Calculated properties

- a-SrTiO$_{3}$, reaction Sr-O + H2 → Sr-H + H-O of one molecule with one Sr-O bond, at one 2.55 Å bond picked for a low transition state, with the attacked Sr bonded to 8 O, and the leaving O to 2 Ti and 2 Sr at angles of 99°, 118° and 155° to the bond: rev-vdW-DF2 on r²SCAN+rVV10 geometries (remark: barely checked against measurements; a learned potential made the glass; other bonds change too; probably about 0.2 eV too low, to judge by coupled cluster on molecules; the search is unsure in glasses with a metal; reducing the cations instead may be far more favourable; the attacked bond doesn't fully break) transition-state energy (relative to the free gas and the empty glass) 0.54 eV, activation barrier (from the molecule's lowest state beside the bond) 0.16 eV
- amorphous SiOₓ with x = 1.75 (modelled as Si40O70), reaction Si-O + HBr → Si-Br + H-O of one molecule with one Si-O bond, at one 1.63 Å bond picked for a low transition state, with the attacked Si bonded to 3 O and 1 Si, and the leaving O to 2 Si at an angle of 129° to the bond: PBE0-D3(BJ) on r²SCAN+rVV10 geometries (remark: barely checked against measurements; the glass is a bond-switching model; probably about 0.2 eV too low, to judge by coupled cluster on molecules; the highest of 2 saddles) transition-state energy (relative to the free gas and the empty glass) 0.49 eV, activation barrier (from the molecule's lowest state beside the bond) 0.93 eV
- amorphous GeSe, reaction Ge-Se + HCl → Ge-Cl + H-Se of one molecule with one Ge-Se bond, at one 2.55 Å bond picked for a low transition state, with the attacked Ge bonded to 2 Se, and the leaving Se to 2 Ge at an angle of 107° to the bond: r²SCAN+rVV10 (remark: barely checked against measurements; a learned potential made the glass; probably about 0.2 eV too low, to judge by coupled cluster on molecules; the attacked bond doesn't fully break) transition-state energy (relative to the free gas and the empty glass) 0.32 eV, activation barrier (from the molecule's lowest state beside the bond) 0.27 eV